Computed values

With r2SCAN on r2SCAN+rVV10 geometries, we obtain for an m-Hf0.5Zr0.5O2 (111) slab in vacuum (P21/c, 6 cation layers) (Hf and Zr in alternate planes, bare, doped with 1 Si for Hf per 49 Å² cell, dopants in the outermost cation layer) (remark: not checked against measurements; includes a lasting rearrangement of the host) a silicon doping energy ΔE for film + SiO2 (α-cristobalite) → doped film + HfO2 (monoclinic) of 0.369 eV per Si and a change in vacuum-level offset upon doping (face nearer the dopants minus far face) of 0.33 eV.